Simulation summary

According to rev-vdW-DF2, SiH2OH(a) → SiH2(a) + OH(a) at the Si-terminated Mo5Si3(110) surface has a breaking O-Si bond distance at the TS of 2.44 Å, a transition-state imaginary-mode wavenumber with immobile slab atoms, sign dropped of 171 cm^-1, a Bader charge on the adsorbate in the transition state (net) of -0.68 e and a zero-point energy contribution to the forward activation barrier of -0.04 eV.